Calculated properties

compound & system & method & remark & result \\
\hline
substitutional C at the Al site 4.3 Å below the Al/Rh-terminated RhAl(110) surface & carbon relaxes away from the ideal site & RPBE on rescaled rev-vdW-DF2 geometries & the same calculation in rev-vdW-DF2 missed its lab check on pure metals & E$_{sub}$ (C from CH$_4$(g) − 2 H$_2$(g), Al to Al(s)) 6.54 eV \\
P substituting for one Si atom at a depth of 5.1 Å in Si-terminated PtSi(011) & c > a > b cell setting & rev-vdW-DF2 & this method missed its lab check on pure metals & substitution energy of P for Si (P referenced to gas-phase PH$_3$ minus 3/2 H$_2$, Si to solid Si) 0.65 eV \\
As in place of one Al atom 4.4 Å below the Al/Ir-terminated IrAl(110) surface & - & rev-vdW-DF2 & this method missed its lab check on pure metals & substitution energy of As for Al (As referenced to gas-phase AsH$_3$ minus 3/2 H$_2$, Al to solid Al) 2.61 eV \\
W substituting for one Al atom at a depth of 5.5 Å in Al-terminated γ-TiAl(110) & indexing convention: 4 atoms per unit cell & rev-vdW-DF2 & this method missed its lab check on pure metals & W-for-Al substitution energy vs. solid tungsten and aluminum 0.91 eV \\